GW (G0W0@PBE) gives wurtzite ZnO (+2% uniaxial deformation along [0001], cell otherwise fixed) a theoretical min. direct gap of 1.735 eV. When unstrained ZnO (P63mc) is measured, the band gap is 3.2 eV (bulk).
PBE0 predicts that trigonal C2 Si1 Ti1 in P3m1 has a theoretical min. direct gap of 2.319 eV.
HSE06@PBE predicts that GaAl2P2As in I-4m2 has a theoretical min. direct gap of 2.474 eV.
HSE06@PBE predicts that rock-salt SrS (-1% [001] uniaxial strain) has a theoretical min. direct gap of 3.959 eV. Experimentally, unstrained SrS (NaCl structure, Fm-3m) has a smallest direct gap of 4.83 eV (2 K, at X).